DFT results

| Compound | Symmetry | Functional | Density [g cm⁻³] | E_compound − E_competing phases [meV atom⁻¹] | Atomisation energy per atom [eV atom⁻¹] | Density of states at the Fermi level [per eV per atom] |
|---|---|---|---|---|---|---|
| BaSn2Bi | #8 | r²SCAN+rVV10 | 7.47 | 33 | 3.47 | 0.45 |